Simulation summary

* tetragonal Ti2SiC (P4/mmm): hybrid DFT (HSE06) (remark: doubtful: the cell and its end members may not have kept one structure) ΔH_mix relative to TiC (Fm-3m) and TiSi (Fm-3m) 464.6 meV per atom